First-principles data

1. orthorhombic LuRhIn (No. 62), after r2SCAN structural relaxation, unit cell with b < a < c: LAK ρ₀λ product along a (constant mean free path approximation) 18.6 ×10⁻¹⁶ Ω m², (ρ₀λ)_b, constant mean free path 11.1 ×10⁻¹⁶ Ω m², ρλ along the c axis at constant λ 39.8 ×10⁻¹⁶ Ω m², product of bulk resistivity and electron mean free path ρ0λ (constant λ, conductivity averaged over directions) 17.8 ×10⁻¹⁶ Ω m²